Relaxed structures from a DFT study of these cases:
- MoOCl4 adsorbed on Si(100)-(2×1), with one OH and one H on each dimer, and every OH on the same side of the row
- the reaction O-H* + MoOCl4 → O-MoOCl3* + HCl on Si(100)-(2×1), with one OH and one H on each dimer, and every OH on the same side of the row

They can include metastable forms and reference structures, such as a clean host or a free molecule. Learned potentials proposed many of the starting structures, and made any amorphous part.

A slab (H24O4Si56), relaxed in r2SCAN+rVV10 with the first 32 atoms held:
84
Lattice="10.8715 0 0 0 10.8715 0 0 0 30" pbc="T T F"
H 0.806 0.806 6.006
H 6.239 0.804 6
H 1.912 1.912 6.006
H 7.35 1.914 6
H 3.524 3.524 6.006
H 8.957 3.522 6
H 4.63 4.63 6.006
H 10.068 4.632 6
H 0.804 6.239 6
H 6.242 6.242 6.006
H 7.348 7.348 6.006
H 1.914 7.35 6
H 3.522 8.957 6
H 8.959 8.959 6.006
H 4.632 10.068 6
H 10.066 10.066 6.006
Si 0 0 6.928
Si 5.436 0 6.928
Si 2.718 2.718 6.928
Si 8.154 2.718 6.928
Si 0 5.436 6.928
Si 5.436 5.436 6.928
Si 2.718 8.154 6.928
Si 8.154 8.154 6.928
Si 4.077 1.359 8.287
Si 9.513 1.359 8.287
Si 1.359 4.077 8.287
Si 6.795 4.077 8.287
Si 4.077 6.795 8.287
Si 9.513 6.795 8.287
Si 1.359 9.513 8.287
Si 6.795 9.513 8.287
Si 8.131 0.024 9.644
Si 5.458 2.698 9.643
Si 10.849 2.74 9.644
Si 8.174 5.413 9.643
Si 2.696 5.459 9.644
Si 0.023 8.134 9.644
Si 5.413 8.176 9.644
Si 2.739 10.849 9.644
Si 1.355 1.357 10.922
Si 4.078 4.079 10.922
Si 6.791 6.792 10.922
Si 9.513 9.515 10.923
Si 6.796 1.362 11.08
Si 9.512 4.077 11.079
Si 1.361 6.798 11.08
Si 4.076 9.512 11.079
Si 2.73 2.704 12.234
Si 5.441 5.428 12.249
Si 8.165 8.139 12.234
Si 0.006 10.863 12.249
Si 8.159 2.716 12.481
Si 0.003 5.434 12.472
Si 2.723 8.151 12.483
Si 5.439 10.869 12.472
Si 9.582 1.283 13.733
Si 4.013 1.421 13.727
Si 1.431 3.996 13.705
Si 6.733 4.144 13.734
Si 4.147 6.717 13.736
Si 9.449 6.858 13.728
Si 6.867 9.43 13.705
Si 1.297 9.58 13.735
Si 2.217 0.507 14.944
Si 0.501 2.218 14.946
Si 4.938 3.215 14.938
Si 3.209 4.913 14.942
Si 7.654 5.942 14.944
Si 5.938 7.653 14.948
Si 10.371 8.653 14.94
Si 8.644 10.352 14.942
H 2.585 0.149 16.348
H 5.297 2.846 16.342
H 8.022 5.579 16.346
H 10.731 8.282 16.342
O 10.868 2.638 16.476
O 2.654 5.261 16.475
O 5.44 8.073 16.48
O 8.087 10.708 16.472
H 0.526 3.311 16.917
H 5.956 8.764 16.91
H 8.637 0.424 16.999
H 3.226 5.814 17.017

A slab (Cl4H24MoO5Si56), relaxed in r2SCAN+rVV10 with the first 32 atoms held:
90
Lattice="10.8715 0 0 0 10.8715 0 0 0 30" pbc="T T F"
H 0.806 0.806 6.006
H 6.239 0.804 6
H 1.912 1.912 6.006
H 7.35 1.914 6
H 3.524 3.524 6.006
H 8.957 3.522 6
H 4.63 4.63 6.006
H 10.068 4.632 6
H 0.804 6.239 6
H 6.242 6.242 6.006
H 7.348 7.348 6.006
H 1.914 7.35 6
H 3.522 8.957 6
H 8.959 8.959 6.006
H 4.632 10.068 6
H 10.066 10.066 6.006
Si 0 0 6.928
Si 5.436 0 6.928
Si 2.718 2.718 6.928
Si 8.154 2.718 6.928
Si 0 5.436 6.928
Si 5.436 5.436 6.928
Si 2.718 8.154 6.928
Si 8.154 8.154 6.928
Si 4.077 1.359 8.287
Si 9.513 1.359 8.287
Si 1.359 4.077 8.287
Si 6.795 4.077 8.287
Si 4.077 6.795 8.287
Si 9.513 6.795 8.287
Si 1.359 9.513 8.287
Si 6.795 9.513 8.287
Si 8.13 0.022 9.644
Si 5.45 2.694 9.647
Si 10.861 2.737 9.645
Si 8.17 5.423 9.641
Si 2.694 5.458 9.646
Si 0.017 8.128 9.641
Si 5.417 8.169 9.647
Si 2.743 10.861 9.639
Si 1.38 1.37 10.938
Si 4.065 4.072 10.932
Si 6.794 6.793 10.944
Si 9.503 9.501 10.919
Si 6.786 1.353 11.079
Si 9.516 4.085 11.055
Si 1.355 6.795 11.078
Si 4.084 9.526 11.062
Si 0.03 10.839 12.21
Si 2.727 2.73 12.298
Si 5.45 5.393 12.253
Si 8.143 8.163 12.27
Si 8.172 2.715 12.437
Si 2.714 8.182 12.444
Si 10.851 5.443 12.47
Si 5.44 10.856 12.488
Si 9.592 1.259 13.639
Si 6.774 4.119 13.732
Si 4.179 6.783 13.657
Si 9.44 6.874 13.736
Si 1.294 9.58 13.74
Si 4.014 1.4 13.753
Si 1.343 3.988 13.759
Si 6.857 9.443 13.785
Si 3.03 5.156 14.876
Si 2.205 0.501 14.969
Si 0.431 2.153 14.967
Si 7.668 5.925 14.955
Si 5.948 7.618 15.004
Si 10.362 8.667 14.951
Si 8.669 10.41 14.954
Si 5.189 2.978 15.05
O 4.102 4.137 15.558
H 2.467 7.048 16.106
O 2.412 6.067 16.233
H 5.785 2.383 16.273
H 10.735 8.29 16.347
H 2.563 0.128 16.368
O 10.607 2.407 16.446
H 8.039 5.552 16.351
O 8.267 0.079 16.461
O 5.589 7.85 16.59
H 8.846 0.765 16.817
H 4.763 8.259 16.882
H 0.328 2.77 17.129
Cl 2.611 8.243 17.94
Cl 2.117 3.498 18.146
Mo 2.337 5.864 18.235
Cl 0.286 6.09 19.055
Cl 4.265 5.716 19.316
